With PET-MAD-S 1.6 (machine-learned potential), we obtain for CuGa2AsTe2 in I-4m2 (remark: without LO-TO splitting) a maximum zone-center phonon frequency (no LO-TO splitting) of 246 cm^-1. Calculations on a neutral Ge-on-Si antisite defect (Ge_Si) (site 1 of 4) in Sn3Si4Ge7 in Imm2 (28-atom supercell) with DFT (PBEsol) yield a density of states within about 0.4 eV of the Fermi energy of 0.073 states/eV per atom. With DFT-LDA, we obtain for FeCo9 in P-6m2 a density of states within about 0.4 eV of the Fermi energy of 1.010 states/eV per atom, an electron spin polarization in an energy window around E_F of -51.43 % and a largest atomic spin magnetic moment of 2.388 μ_B. With DFT (r2SCAN), we obtain for the (11-20) surface of Ga4AlAs3Sb2 in R3m (6.2 Å film) a mean NN distance of 2.505 Å, a film thickness t from the outermost nuclear positions of 4.965 Å and a smallest interatomic separation of 2.425 Å. Calculations on Nb5Ir4Zn in P4/mmm with r2SCAN+SOC yield a density of states within about 0.4 eV of the Fermi energy of 0.781 states/eV per atom. With DFT (r2SCAN), we obtain for SrMgCu2Zn2(11-20) surface in P-3m1 (4.3 Å thick layer) a mean NN distance of 2.594 Å, a film thickness t from the outermost nuclear positions of 2.716 Å and a smallest interatomic separation of 2.428 Å. With BLYP, we obtain for Cs2SrSn2S4 in C2/m a m_h* (harmonic average over directions) of 0.716 m0. Calculations on SrFe2NAs in Cmcm with DFT (r2SCAN) (remark: without LO-TO splitting) yield a maximum zone-center phonon frequency (no LO-TO splitting) of 837 cm^-1. Calculations on Sc10Ga3As3 in P-62m with DFT (PBEsol) yield an elastic constant C44 of 62.00 GPa and a Voigt-Reuss-Hill Poisson ratio ν_VRH of 0.201. With hybrid DFT (HSE06), we obtain for Ni substituting for Au (Ni_Au) in Ti2VAu in P4/mmm (1 out of 8) a substitutional energy of 0.55 eV. With AM05, we obtain for Sr4SnSiO8 in F222 a computed energy gap of 2.69 eV. Calculations on La3GaO in R-3m with DFT (r2SCAN) yield a density of states within about 0.4 eV of the Fermi energy of 0.658 states/eV per atom. Calculations on Ag substituting for Cu (Ag_Cu) (site 2 of 2) in Cu3SbTe4 in I-42m (1 out of 12) with HISS yield a density of states within about 0.4 eV of the Fermi energy of 0.131 states/eV per atom. With DFT (PBEsol), we obtain for a neutral Co vacancy (Vac_Co) in VMnFeCo in F-43m (32-atom supercell, elemental reference states) (remark: doubtful) a defect formation enthalpy ΔH_f of 2.42 eV. With DFT-LDA, we obtain for HfZrMoO6 in Cm (remark: doubtful: it includes the strain energy of another functional's geometry) an energy of mixing ΔE_mix (reference states: Zr2MoO6 and Hf2MoO6, both in space group C2/m) of -0.082 meV atom⁻¹. Calculations on TiRu3P2 in Pmc2_1 with DFT (PBEsol) yield a density of states within about 0.4 eV of the Fermi energy of 0.480 states/eV per atom, a G_VRH of 97.06 GPa, an E_Hill of 258.5 GPa, a Voigt-Reuss-Hill Poisson ratio ν_VRH of 0.332, a v_L (polycrystal) of 6.660 km/s and a polycrystalline transverse sound velocity of 3.342 km/s. With DFT (r2SCAN), we obtain for the (11-20) surface of Ti4CuGaN2 in P-6m2 (4.4 Å film) a mean NN distance of 2.123 Å, a film thickness t from the outermost nuclear positions of 2.875 Å and a smallest interatomic separation of 1.920 Å. Calculations on the (100) surface of Sr2Sc2Bi2S in I4/mmm (4.9 Å film) with DFT-LDA (remark: doubtful: it includes the strain energy of another functional's geometry) yield a surface formation energy of 0.82 J m-2. With AM05, we obtain for Hf3Rh4In in R-3m a density of states within about 0.4 eV of the Fermi energy of 0.710 states/eV per atom. Calculations on a neutral Si vacancy (V_Si) (next to 10 Mo) in Mo10Si5P in C2 (32-atom supercell) with hybrid DFT (HSE06) yield a density of states within about 0.4 eV of the Fermi energy of 0.482 states/eV per atom. Calculations on LiFePb2O6 in R3 with LDA+SOC yield a computed energy gap of 0.00 eV. Calculations on a neutral Zn-on-Ag antisite defect (Zn_Ag) (site 1 of 5) in Ag12Zn3Ga in P4/mmm (32-atom supercell) with DFT (r2SCAN) yield a density of states within about 0.4 eV of the Fermi energy of 0.296 states/eV per atom. With HISS, we obtain for Ba2LaTaO6 in C2/m a computed largest spacing between adjacent energy levels near the Fermi level of 5.850 eV and a computed ε(lowest unoccupied) − ε(highest occupied) of 5.850 eV. Calculations on Nb2VAu2(0 0 1) surface in I4/mmm (22.8 Å thick layer) with mBEEF yield a surface formation energy of 1.45 J m-2.